* amorphous TiSi2O6, one Cl2 molecule, at one cell's bottleneck, in a ring of 7 Si and 7 O atoms, centred 1.69 Å from the nearest atom of the undisturbed glass, closest contact Cl to O 2.75 Å: r2SCAN+rVV10 (remark: not checked against measurements; a learned potential made the glass; for the intact gas, which may also react with the glass) permeation energy barrier ΔE_perm (top of the easiest pathway through the glass, with the free gas as zero) 1.63 eV, ETS − E_min for diffusion (TS: highest point of the easiest path through the glass, min: lowest-energy site) 2.34 eV, zero-point vibrational energy correction to the permeation barrier height 0.05 eV